crystal, space group, system, method, result
trigonal Pt2Ag, P-3m1, "(11-20) surface, 12.4-Å-thick slab", HISS, computed bandgap 0.00 eV
tetragonal Y2IrNi3As4, P-4m2, "Si incorporated on the As sublattice (site 1 of 3), site fraction 1/16", SCAN+rVV10, DOS near EF (about ±0.4 eV) 0.469 states/eV per atom
cubic Fr2KAlCl6, Fm-3m, -, DFT-PBEsol, ε(0) 7.6
tetragonal FePtCu2, I-4m2, -, EAM (force field), single-crystal elastic constant C44 92.72 GPa; Voigt-Reuss-Hill Poisson ratio ν_VRH 0.373; isotropic aggregate VP 4.023 km s⁻¹; isotropic aggregate VS 1.811 km s⁻¹; elastic Debye temperature θD 266.1 K
orthorhombic VPtB, Cmcm, "(001) surface, 5.8-Å-thick slab", DFT-PBEsol, DOS near EF (about ±0.2 eV) 0.834 states/eV per atom
hexagonal Zr6IrSb2, P-62m, -, PET-OMat-S (machine-learned potential), formation energy -0.68 eV atom⁻¹
trigonal Mg2SiO4, P-3m1, "Bi incorporated on the Si sublattice, site fraction 1/6", DFT-PBEsol, substitution energy E_sub 7.66 eV
rhombohedral Ti4Mo3, R-3m, -, HSEsol, DOS near EF (about ±0.2 eV) 0.975 states/eV per atom